Calculated properties

anatase TiO2:Sn (1 Sn_Ti per 8 f.u.), pseudomorphic (001) layer, biaxial strain ε∥ = -2%, P-42m, indexed on the ideal anatase cell with b ≥ a, one domain, constant-strain conditions at 0 K by DFT (LDA) (remark: the same calculation in r2SCAN+rVV10 missed its lab check; its symmetry isn't settled) → permittivity between fields of ±1 MV/cm (normal to the film) 22.1, polarization induced by 1 MV/cm (normal to the film) 1.87 μC/cm², energy density stored at 1 MV/cm (normal to the film) 0.93 J/cm³
an isolated pair of neutral Ar and Os atoms, lowest electronic state found, relative to the separate atoms by scalar-relativistic r²SCAN (remark: not checked against measurements) → interaction energy (0.3 Å apart) 7907.4 eV, interaction energy (0.35 Å apart) 5293.9 eV, interaction energy (0.4 Å apart) 3655.6 eV, interaction energy (0.45 Å apart) 2572.6 eV, interaction energy (0.5 Å apart) 1851.0 eV, interaction energy (0.6 Å apart) 1026.0 eV
amorphous In-Ga-Zn oxide (In:Ga:Zn = 2:1:1), Zn atom (neighbours O at 1.91, 1.95 and 2.02 Å; H at 1.72 Å; nearest metal Zn at 2.98 Å; 1.72 Å from the defect) at an O vacancy holding two H (charge +2; as one H on metal and a hydroxyl; the missing O was bonded to 1 In, 1 Ga and 2 Zn; nearest metals In at 1.8 Å, Zn at 2.0 Å, Zn at 2.2 Å, Ga at 2.4 Å and Zn at 3.6 Å) by LAK ΔSCF on r²SCAN geometries (remark: not checked against measurements; a learned potential made the glass; without the cell's charged background, about 0.2 eV higher per unit of positive charge) → core-level Zn 2p binding-energy shift (relative to its element's mean in the defect-free film) 0.31 eV
gas-phase electron-impact dissociative ionization RhCl4 + e⁻ → Cl⁺ + RhCl3 + 2e⁻ by PBE0-D3(BJ)//ωB97X-D3(BJ) (remark: not checked against measurements; a ground state's spin is unsure) → thermochemical threshold energy at 0 K 15.03 eV
the reaction SiHCl2* → SiCl2* + H* on Si-terminated MnP-type RhSi(011) (axes b < a < c) by RPBE//rev-vdW-DF2 (remark: not checked against measurements) → reaction energy (each species adsorbed separately) -0.19 eV
gaseous InF2Br, name: bromodifluoroindium by binary-encounter-Bethe (BEB) theory on Hartree-Fock orbitals with an ωB97M-V threshold (remark: not checked against measurements) → peak total electron-impact ionization cross section 8.76 Å², electron energy at the peak of the ionization cross section 90 eV
adlayer of MoCp on Si-terminated hexagonal MoSi2(10-11), 1.07 nm² surface supercell by rev-vdW-DF2 (remark: not checked against measurements; the surface itself rearranges; may be far too high, as forms that rebuild the surface were set aside) → mean formation energy per adsorbate (5.6 per nm², against Mo(s), CH4(g) and H2(g)) 5.79 eV
a-InZnO (In:Zn = 1:5), O atom (bonded to 4 Zn at 1.93 to 2.04 Å), quenched structure 1, no defects by LAK on r²SCAN geometries (remark: such values missed their lab check; a learned potential made the glass) → quadrupole coupling C_Q of ¹⁷O 2.92 MHz
Ge(100)-(2×1), with one Cl on each dimer atom, etch step (*Ge)2(*GeCl)GeCl + H2O(g) → (*Ge)2(*GeCl)Ge(OH) + HCl(g) (H2O replacing Cl), 1.28 nm² cell by transition-state theory on HSE06-D3(BJ)//r²SCAN+rVV10 with a ωB97M-V cluster correction (remark: r2SCAN+rVV10 missed its lab check on barriers; the products lie above the transition state) → log10 of the rate of crossing the barrier in s⁻¹ (from the gas at 1 Torr, per free site, 25 °C) -5.0, log10 of the rate of crossing the barrier in s⁻¹ (from the gas at 1 Torr, per free site, 250 °C) -2.1, log10 of the rate of crossing the barrier in s⁻¹ (from the gas at 1 Torr, per free site, 600 °C) -0.5, log10 of the rate constant of crossing the barrier in s⁻¹ (from the adsorbed state, 25 °C) -2.8, log10 of the rate constant of crossing the barrier in s⁻¹ (from the adsorbed state, 250 °C) 3.5, log10 of the rate constant of crossing the barrier in s⁻¹ (from the adsorbed state, 600 °C) 6.8
cubic zirconium trialuminide by DFT-PBEsol (remark: not checked against measurements) → electron-phonon coupling constant λ 0.369, transport electron-phonon coupling constant λ_tr 0.396, logarithmic average phonon energy ω_log 24.1 meV
In-Ga-Zn oxide (amorphous, 1:3:2 metal atomic ratio), Zn atom (bonded to 4 O at 1.93 to 2.04 Å), quenched structure 1, no defects by DFT-r2SCAN (remark: such values missed their lab check; a learned potential made the glass) → quadrupole coupling C_Q of ⁶⁷Zn 31.8 MHz, field-gradient asymmetry η 0.51
pristine tungsten (110) substrate, C atom (in C6H15NSi; bonded to 2 H and C, and to 2 W of the surface) of reacted SiH3(NiPr2) (split into C6H16NSi (on W) and H (on W)), adsorbed at a surface density of 0.88 × 10¹⁴ per cm² by PBEsol ΔSCF on r²SCAN+rVV10 geometries (remark: its lab check passed, but had no case like this; other products may be lower) → core-level C 1s binding energy (from the Fermi level, calibrated to one measured line) 284.10 eV
gaseous Ir(C5Me5)(C2H4)2, name: bis(ethylene)(pentamethylcyclopentadienyl)iridium by ωB97M-V//ωB97X-D3(BJ) (remark: not checked against measurements; more diffuse functions might bind the anion more; the ion is at best metastable) → anion vertical detachment energy 0.12 eV
a-GaZnO (Ga:Zn = 1:1), Zn atom (bonded to 4 O and 1 H; to 4 O without the defect; 1.88 Å from the defect) at interstitial H (charge -1; as H on metal; nearest metals Zn at 1.7 Å, Zn at 1.9 Å, Zn at 2.3 Å, Zn at 2.8 Å and Zn at 3.0 Å) by DFT-r2SCAN (remark: not checked against measurements; a learned potential made the glass; usually not the lowest form at this charge; includes a lasting rearrangement of the glass; without the cell's charged background, about 0.2 eV higher per unit of positive charge; with the core hole its sign may differ) → initial-state Zn 1s binding-energy shift (relative to its element's mean in the defect-free film) 0.24 eV, initial-state Zn 1s binding-energy shift (relative to the same atom without the defect) -0.07 eV
bixbyite indium oxide [Ia-3], oxygen divacancy, most favourable atomic arrangement for each defect charge by DFT-HSE06 (remark: the pair may not be bound; not checked against measurements) → lowest principal value of the elastic dipole (positive if it expands the crystal) (charge +4, Fermi level at the valence band top) 6.6 eV, middle principal value of the elastic dipole (positive if it expands the crystal) (charge +4, Fermi level at the valence band top) 11.7 eV, highest principal value of the elastic dipole (positive if it expands the crystal) (charge +4, Fermi level at the valence band top) 15.6 eV
gas-phase protolysis CoCp(CO)2 + N2H4 → Co(NH2NH)(CO)2 + CpH by ωB97M-V//ωB97X-D3(BJ) (remark: this method missed its lab check on activation energies) → activation enthalpy at 298 K (from separated reactants, singlet path) 156.8 kJ/mol
Ba2Mg17 [R-3m], r2SCAN structure by r²SCAN + SOC → ballistic conductance per area (across the (0001) plane) 0.369 ×10¹⁵ S/m², ballistic conductance per area (across the (10-10) plane) 0.329 ×10¹⁵ S/m², ballistic conductance per area (across the (11-20) plane) 0.326 ×10¹⁵ S/m², ballistic conductance per area (across the (10-11) plane) 0.339 ×10¹⁵ S/m²
gaseous Ru(C6H6), name: (benzene)ruthenium by ωB97M-V//ωB97X-D3(BJ) (remark: the singlet is spin-contaminated, so the true gap is probably about twice this) → electronic energy of the singlet relative to the triplet 0.32 eV
1,2,4-triazole adsorbed on amorphous Si2N2O with 1.7 NH2, 3.4 OH and 3.4 NH per nm², coverage 0.85 × 10¹⁴ cm⁻², molecular state by r²SCAN+rVV10 (remark: one small patch, and a learned potential made the glass; the surface is metastable, as it has a lower form) → shortest hydrogen bond (N-H···O, from the adsorbate's H to the acceptor) 1.71 Å, largest change in N-H bond length on adsorption 0.027 Å, largest change in C-N bond length on adsorption -0.009 Å, largest change in N-N bond length on adsorption -0.005 Å
F-terminated Si0.5Ge0.5(100)-(2×1) surface with one F per dimer atom, etch step (*Ge)(*Si)SiF2 + F(g) → (*Ge)SiF3 + *Si• (F• breaking the Si-Si back bond; once the site has reacted with 1 F2), starting bonds around one Si of the site, in Å: r(Si–F) = 1.59 and 1.59, r(Si–Si) = 2.34, r(Si–Ge) = 2.38, lateral cell area 1.22 nm² by r²SCAN+rVV10 (remark: one random arrangement of the alloy; the path was followed in a higher electronic state) → zero-point correction to the reaction energy (from the separated reactants to the product) 0.06 eV
a free-standing (001) film of 4 cation layers cut from non-polar orthorhombic (Pbcn) HfO2, indexed on a 4.9 × 5.7 × 5.2 Å cell, bare by one-shot HSE06 on r²SCAN+rVV10 orbitals and geometries (remark: not checked against measurements; the k-mesh can miss a band edge) → electron affinity (from the bulk band edge, mean of both faces) 1.85 eV
InGaZnO4 in the amorphous phase, Ga atom (bonded to 4 O at 1.81 to 1.87 Å) (the higher in coupling of 2 such), quenched structure 5, no defects by r²SCAN with semicore states (remark: such values missed their lab check; a learned potential made the glass) → quadrupole coupling C_Q of ⁷¹Ga 17.8 MHz
the gas-phase dissociative electron attachment e⁻ + Sn(OH)2 → Sn(OH) + OH⁻ by PBE0-D3(BJ)//ωB97X-D3(BJ) (remark: not checked against measurements) → thermochemical threshold energy at 0 K 2.40 eV
OH-terminated α-cristobalite SiO2(101), 4.9 single SiOH/nm², reaction O-Mo(NMe2)3* + H2O → O-Mo(NMe2)2(OH)* + HNMe2 (co-reactant's ligand exchange; following O-H* + Mo(NMe2)4 → O-Mo(NMe2)3* + HNMe2; the grafted Mo is bonded to one O of the surface), surface cell area 1.63 nm² by HSE06-D3(BJ)//r²SCAN+rVV10 (remark: not checked against measurements) → adsorption energy before reaction (negative if bound) -0.61 eV, reaction energy (from the separated reactants to the separated products) 0.20 eV
Ge-H bond cleavage in Ge(GeH3)2(SiH3)-H (SiGe cluster model) by aqueous HF, direct mechanism with no adduct intermediate, 3 additional explicit waters, etchant concentration 1 mol/L by ωB97M-V/C-PCM//B3LYP-D4 (remark: this method missed its lab check) → Gibbs energy of the reactant complex relative to the separated reactants (25 °C) 44.4 kJ/mol, Gibbs energy of the transition state relative to the separated reactants (Ge-F forms, Ge-H breaks and H transfer, 25 °C) 172.6 kJ/mol, Gibbs energy of the product complex relative to the separated reactants (25 °C) 38.8 kJ/mol
Pbca ZrO2 doped with 6.25% Si on the cation sublattice plus 3.12% uncompensated vacancies on the O sublattice, no applied stress, one SQS realization with cell contents Zr30Si2O62 by r²SCAN+rVV10 (remark: not checked against measurements) → energy relative to the polar Pca21 phase 21.4 meV per formula unit
RuO⁻ + I dissociation channel of electron attachment to an isolated RuOI molecule by ωB97M-V//ωB97X-D3(BJ) (remark: not checked against measurements; a ground state's spin is unsure) → thermochemical threshold energy at 0 K 1.14 eV
O vacancy in the near-interface region of crystalline monoclinic HfO2(001) on amorphous SiO2, 2.2 Å into the amorphous SiO2 from interface 1, total charge 0, reaction: Si-Si + H2 → Si-H + H-Si by DFT-HSE06 (remark: one path at one site in one model; an end point may not be fully relaxed; may include a change elsewhere in the stack; the path dips below its end; not checked against measurements) → reaction energy (final less initial state) -0.53 eV
bare TiN(100), C atom (in C2H6N; bonded to 3 H and N; one of 2 alike) of reacted Sn(NMe2)4 (split into C6H18N3Sn (on Ti) and C2H6N (on Ti)), coverage 0.86 per nm² by r²SCAN+rVV10 (remark: other products may be lower) → shortest bond length C-H 1.09 Å, longest bond length C-H 1.12 Å, bond length C-N 1.44 Å, height above the adsorbate-free surface's top heavy atom 2.7 Å
amorphous Ta2O5 with 4.7 OH per nm², reaction Hacac → acac* + H* (by O-H scission; Hacac = acetylacetone (enol)), 1.27 nm² cell, gas at 10 Pa by transition-state theory on ωB97M-V//r²SCAN+rVV10 (remark: r2SCAN+rVV10 missed its lab check on sticking probabilities; one patch of a glass that a learned potential made; the slab has a lower form; with estimated vibrations) → log10 of the rate constant of the reaction from the adsorbed state in s⁻¹ (250 °C) 10.1
AlH(CH3)F(ads) → Al(CH3)F(ads) + H(ads) on Al-terminated RuAl(100) by r²SCAN+rVV10//rev-vdW-DF2 (remark: this method puts whole depositions too far uphill) → reaction energy (each species adsorbed separately) 1.04 eV
isolated system of one neutral sodium atom and one neutral hafnium atom, lowest-energy state found, with respect to the isolated atoms by scalar-relativistic Hartree-Fock (remark: not checked against measurements) → interaction energy (0.25 Å apart) 7562.4 eV, interaction energy (0.3 Å apart) 4844.9 eV, interaction energy (0.35 Å apart) 3206.2 eV, interaction energy (0.4 Å apart) 2212.4 eV, interaction energy (0.45 Å apart) 1578.5 eV, interaction energy (0.5 Å apart) 1149.7 eV